{"formula": "Pb4P6N12S", "sg": "I-43m", "xc": "r²SCAN", "shear modulus [GPa]": 63.5, "Young's modulus [GPa]": 168, "Poisson ratio": 0.32, "density [g/cm³]": 5.78, "hydrostatic bulk modulus [GPa]": 155, "universal anisotropy index": 0.26}
{"formula": "C4H9NaO7", "sg": "P-1", "xc": "r2SCAN+rVV10", "shear modulus [GPa]": 7.6, "Young's modulus [GPa]": 20.5, "Poisson ratio": 0.35, "density [g/cm³]": 1.68, "hydrostatic bulk modulus [GPa]": 19.3, "universal anisotropy index": 3.4}
{"formula": "Sr4ScTi3O12", "sg": "Im-3m", "xc": "r²SCAN", "shear modulus [GPa]": 106, "Young's modulus [GPa]": 263, "Poisson ratio": 0.25, "density [g/cm³]": 4.90, "hydrostatic bulk modulus [GPa]": 173, "universal anisotropy index": 0.05}
{"formula": "IrAl3", "sg": "P63/mmc", "xc": "r²SCAN", "shear modulus [GPa]": 63.5, "Young's modulus [GPa]": 169, "Poisson ratio": 0.33, "density [g/cm³]": 7.42, "hydrostatic bulk modulus [GPa]": 165, "universal anisotropy index": 1.6}
{"formula": "SrPt2Al3", "sg": "C2/m", "xc": "r²SCAN", "shear modulus [GPa]": 44.4, "Young's modulus [GPa]": 117, "Poisson ratio": 0.31, "density [g/cm³]": 8.10, "hydrostatic bulk modulus [GPa]": 104, "universal anisotropy index": 0.34}
{"formula": "Zn2SnSiAs4", "sg": "I-4", "xc": "r²SCAN", "shear modulus [GPa]": 40.9, "Young's modulus [GPa]": 102, "Poisson ratio": 0.25, "density [g/cm³]": 5.14, "hydrostatic bulk modulus [GPa]": 68.8, "universal anisotropy index": 0.52}
{"formula": "Sc2ZrPd4Ge4", "sg": "Immm", "xc": "r²SCAN", "shear modulus [GPa]": 65.5, "Young's modulus [GPa]": 170, "Poisson ratio": 0.30, "density [g/cm³]": 7.97, "hydrostatic bulk modulus [GPa]": 142, "universal anisotropy index": 0.09}
{"formula": "MgFeRh4Al2", "sg": "P4/mmm", "xc": "r²SCAN", "shear modulus [GPa]": 110, "Young's modulus [GPa]": 277, "Poisson ratio": 0.26, "density [g/cm³]": 8.38, "hydrostatic bulk modulus [GPa]": 193, "universal anisotropy index": 0.02}